Computed values

| formula | space group | method | remark | formation energy referenced to the C2/m phases of PtTeSe4 and PtTeS4 [meV per atom] |
|---|---|---|---|---|
| Pt2Te2Se3S5 | P1 | optB88-vdW | doubtful: it includes the strain energy of another functional's geometry | 0.359 |